DFT results

Task: estimate the r2SCAN meta-GGA result for Mg4RhPdSi2 (P-6m2).
Answer: σ_abs/V for a small spherical nanoparticle in water at λ = 400–700 nm 17 μm²/μm³ and σ_abs/V for a small spherical nanoparticle in water at λ = 700–1350 nm 5.8 μm²/μm³